First-principles data

r²SCAN+rVV10 gives one H2O molecule in TiO$_{2}$ (amorphous) (at the transition state in the bottleneck of one simulation cell, centered 1.59 Å from the nearest atom of the unperturbed glass, shortest contact H···O 1.38 Å) (remark: a learned potential made the glass; bonds of the glass change; for the intact gas, which may also react with the glass; the gas reacts beyond the saddle; a lower path may be missing) a harmonic wavenumber of the guest with the glass held still (7th highest mode) of 550 cm-1 and a harmonic wavenumber of the guest with the glass held still (8th highest mode) of 390 cm-1.
ωB97X-D3(BJ) predicts that the first-order saddle point on the gas-phase protolysis pathway from SiCl(CH$_{3}$)$_{3}$ + HCOOH to Si(CH$_{3}$)$_{3}$(OCHO) + HCl (reaction path with 2S+1 = 1) has a H-Cl distance (forming bond) of 1.85 Å and a H-Cl Mayer bond order (forming bond) of 0.27.
optB88-vdW//rev-vdW-DF2 gives the OH(a) → H(a) + O(a) dissociation step on the Rh(111) facet (remark: the same calculation in rev-vdW-DF2 missed its lab check) an activation barrier from the adsorbed reactant of 1.05 eV.
r²SCAN+rVV10 predicts that adsorption of TiCl$_{4}$ on fluorinated wurtzite ZnO(0001) carrying 5.6 bridging F per square nanometre (0.92 intact molecules per nm²) (remark: partly dissociated, with a bond stretched by over 18%; the slab has an unscreened polarization field; a bond of the surface opens) has a shortest bond from adsorbate Cl to surface Zn of 2.43 Å, a shortest bond from adsorbate Ti to surface O of 1.73 Å and a largest change in Ti-Cl bond length on adsorption of 0.429 Å.
transition-state theory on ωB97M-V gives the gas-phase reaction Ir(iPr-amd)(chd) + NH3 → Ir(NH2)(chd) + HiPr-amd (chd: 1,3-cyclohexadiene, iPr-amd: N,N'-diisopropylacetamidinato) (remark: not checked against measurements; the saddle lies below the separated products; the barrier from the reactants' complex may be much higher) a log10 of the rate per molecule in s⁻¹ under 100 Pa of the co-reactant (200 °C) of -2.0, a log10 of the rate per molecule in s⁻¹ under 100 Pa of the co-reactant (300 °C) of -1.4 and a log10 of the rate per molecule in s⁻¹ under 100 Pa of the co-reactant (400 °C) of -0.9.
HSE06 gives oxygen vacancy with incorporated hydrogen near the interface between amorphous HfO$_{2}$ and the amorphous In$_{2}$O$_{3}$ beneath it (within non-crystalline In$_{2}$O$_{3}$, 2.4 Å from interface no. 1) (remark: one site in one model; a lower structure may be missing; the passivant doesn't stay bonded at the defect; includes a wider rearrangement of the stack; not checked against measurements) a binding energy (positive if bound) relative to interstitial H 4.9 Å into the amorphous In2O3 (Fermi level at the VBM of amorphous In2O3) of -0.74 eV, a binding energy (positive if bound) relative to interstitial H 4.9 Å into the amorphous In2O3 (Fermi level at mid-gap of amorphous In2O3) of -0.74 eV and a binding energy (positive if bound) relative to interstitial H 4.9 Å into the amorphous In2O3 (Fermi level at the CBM of amorphous In2O3) of -0.74 eV.
a collision-limit estimate on ωB97M-V//PBE0-D3(BJ) predicts that the gas-phase reaction PMe2F → PMe2 + F (remark: not checked against measurements) has a log10 of an upper bound on the high-pressure rate constant in s⁻¹ (200 °C) of -38.5, a log10 of an upper bound on the high-pressure rate constant in s⁻¹ (300 °C) of -28.8 and a log10 of an upper bound on the high-pressure rate constant in s⁻¹ (400 °C) of -22.0.
HISS predicts that interstitial O$_{2}$ in an amorphous In–Ga–Zn oxide with atomic ratio In:Ga:Zn = 10:1:1 (void-edge site that at charge 0 holds end-on triplet O$_{2}$, distal O not bonded to a metal, proximal O 2.43 Å from In, E$_{F}$ at the conduction band bottom, measured against gas-phase O$_{2}$) (remark: a learned potential made the glass; not checked against measurements, and a related check on crystals missed; without dispersion; one site in one model) has a formation energy (charge 0) of 1.69 eV, a formation energy (charge -1) of 0.56 eV and a formation energy (charge -2) of -0.22 eV.
RPBE gives the Mo(110)/BCC Ta(110) coincidence interface doped with Mn (areal solute density 1/0.63 nm⁻², commensurate 9:8 surface cells, θ = 19.5°, ε(Ta) = 1.1%, 1.1%) (remark: the same calculation in r2SCAN missed its lab check; an idealized interface, with no sites tried inside the Ta; an atom of the conductor has entered the other material) a Rice-Wang change in the work of separation per solute atom (negative if embrittling) (solute on the Mo fracture surface) of -0.31 eV.
HSE06 predicts that a vacancy of Si next to interstitial H in 3C-SiC (space group F-43m) (3C polytype, charge -1, spin 1, about C3v symmetry, nucleus: C with 4 Si at 1.88 to 1.91 Å, 2.97 Å from the atom with the most spin, mean of 6 alike) has an isotropic ¹³C hyperfine coupling a of 6.85 MHz, an axial ¹³C hyperfine coupling b (A∥ = a + 2b) of 1.76 MHz, a net spin on the atom (in its Voronoi cell) of 0.031 electrons, a net s spin on the atom (in its PAW sphere) of 0.002 electrons and a net p spin on the atom (in its PAW sphere) of 0.018 electrons.
ωB97M-V//ωB97X-D3(BJ) predicts that the gas-phase dissociative ionization e⁻ + SnCl2(NEt2) → SnCl(NEt2) + Cl⁺ + 2 e⁻ (remark: not checked against measurements) has a thermochemical threshold energy at 0 K of 15.26 eV.
HISS gives oxygen interstitial (O_i) in amorphous Ga$_{2}$O$_{3}$ (at a site where it rests at charge 0 as a peroxide ion, with O bonded to Ga at 2.14 Å, Ga at 2.16 Å, and O bonded to Ga at 1.84 Å, Fermi level at the conduction band minimum, against ½O2) (remark: a learned potential made the glass; not checked against measurements, and a related check on crystals missed; a single hole may be bound too weakly; one site in one model) a formation energy (charge -1) of -1.18 eV.
B2GP-PLYP-D3(BJ)//ωB97X-D3(BJ) gives the gas-phase dissociation NbF2Cl3 → NbFCl3 + F (remark: not checked against measurements) a bond dissociation energy at 0 K of 4.79 eV.
HSE06-D3(BJ)//r²SCAN+rVV10 with a ωB97M-V cluster correction predicts that the etch step (*O)3Si(OCH3) + H2O(g) → (*O)2Si(OCH3)(OH) + *OH (H2O breaking the Si-O back bond) on SiO$_{2}$(101) surface in the α-cristobalite phase with a silanol number of 4.9 OH/nm² (single silanols) (A$_{cell}$ = 1.63 nm²) (remark: not checked against measurements) has an adsorption energy before reaction (negative if bound) of -0.67 eV and a reaction energy (from the separated reactants to the product) of 0.66 eV.
HSE06 on r²SCAN geometries predicts that an O atom (bonded to 1 In and 2 Ga at 1.85 to 2.15 Å) in low-density amorphous InGaZnO$_{4}$ (5.53 g/cm³) (quenched structure 3, no defects) (remark: such values missed their lab check; a learned potential made the glass) has a quadrupole coupling C_Q of ¹⁷O of 5.70 MHz.
PBE0-D3(BJ) predicts that gaseous La(SH)3 has a dipole moment of 0.05 D, a HOMO energy of -7.35 eV, a theoretical HOMO-LUMO gap of 5.09 eV, a zero-point energy of 65.0 kJ/mol, a standard entropy at 298 K of 398 J/(mol K) and a harmonic wavenumber of the strongest infrared band of 299 cm-1.
r2SCAN gives a Ru-for-C substitution in hexagonal titanium silicon carbide (space group P6$_{3}$/mmc, #194) (remark: not checked against measurements) a solution energy (against bulk Ru and diamond) of 5.66 eV.
LC-ωPBE-D3(BJ)/SMD//B3LYP-D4 gives Ge-H bond scission by HF in GeH$_{2}$(GeH$_{3}$)-H (a Ge model cluster) in water (with 3 extra water molecules treated explicitly, 1 mol L⁻¹ etchant, direct pathway involving no adduct) (remark: this method missed its lab check; the change with temperature is unreliable; ωB97M-V's barriers for Ge and SiGe are far above those from measured etch rates) a log10 of the Eyring rate per bond in s⁻¹ (80 °C, 1 mol/L of etchant) of -10.3.
DD-PBE0 gives amorphous InGaO_x with In/Ga = 2/1 (atomic ratio) (remark: a learned potential made the glass) an electronic dielectric constant of 3.86.
r²SCAN+rVV10 predicts that tetragonal (P42/nmc) Hf0.5Zr0.5O2 with Sn on 12.5% of the cation sites (stress-free, one quasi-random Hf14Zr14Sn4O64 cell) has a mean Born effective charge of Sn of 4.39 e, a mean Born effective charge of Hf of 5.27 e, a mean Born effective charge of Zr of 5.35 e and a mean Born effective charge of O of -2.60 e.
ωB97M-V//ωB97X-D3(BJ) predicts that the dissociation of gaseous As$_{2}$H$_{4}$⁺ into AsH$_{2}$AsH and H⁺ (parent molecule: diarsane) (remark: not checked against measurements) has a dissociation energy at 0 K of 7.74 eV.
r²SCAN+rVV10 gives the P21/c monoclinic phase of ZrO$_{2}$ with Ba dopants at 6.25% of cation sites and charge-neutralizing O vacancies at 3.12% of sites (film constrained in plane to the (001) net of the polar phase, biaxially strained by -2%, own lowest-energy orientation, alloy modeled by one Zr$_{30}$Ba$_{2}$O$_{62}$ SQS) a mean Born effective charge of Ba of 2.90 e, a mean Born effective charge of Zr of 5.28 e and a mean Born effective charge of O of -2.65 e.
PBEsol + Boltzmann transport with a constant mean free path gives hexagonal KNa$_{2}$ (space group P6$_{3}$/mmc, #194) (geometry optimized at the r²SCAN level) (remark: the same calculation in r2SCAN missed its lab check; a lower, magnetic state may exist) an apparent carrier density from the size of the mean Hall coefficient at 295 K of 1.78 ×10²² cm⁻³ and a Hall mobility at 295 K per nm of mean free path of 1.52 cm²/(V s).
r²SCAN+rVV10//rev-vdW-DF2 gives SiHF$_{3}$ adsorbed on the Ni/Si-terminated NiSi(111) surface (remark: the same calculation in rev-vdW-DF2 missed its lab check) an adsorption energy (negative if bound) of -0.28 eV and a formation energy (against HF(g), SiH4(g) and H2(g)) of -4.43 eV.